DFT results

According to r2SCAN, HfZrCuSi₄ in Cmcm, orthorhombic has a formation energy from the elements of -0.56 eV per atom.
At the r²SCAN+SOC level, a (110)-oriented surface of Rh₈Sn in I4/mmm, tetragonal (11.5 Å thick layer) shows an electron work function of 4.92 eV.
According to r2SCAN, the neutral H interstitial in Zr₂PtGa₂ in P4/mbm, tetragonal (30-atom supercell, referenced to the pure elements) has an energy of formation of -0.33 eV.
At the HSE06 level, a neutral Hf-on-Mg antisite (13-fold site) in Mg2Hf2Pt3 in R3m (28-atom cell, from the pure elements) (remark: doubtful: it includes the strain energy of another functional's geometry) shows an energy of formation of 0.73 eV.